Calculated properties

Ba1 Co1 Ga2 Mg1 (No. 123) / HSE06 (remark: doubtful: it includes the strain energy of another functional's geometry) / energy of formation: -0.2 eV per atom
Al1 Ga1 V1 Zn1 (No. 25), superlattice period 2 + 2 / PET-OMAD-S (machine-learned potential) / energy of formation: -0.2 eV per atom
Y3Sc3Zn2N2 (R-3m), 1 + 1 superlattice / PET-MAD-S 1.6 (machine-learned potential) / energy of formation: -1.0 eV per atom
Hf4 Sn1 Zn1 (No. 123), superlattice period 1 + 1 / LDA / energy of formation: -0.2 eV per atom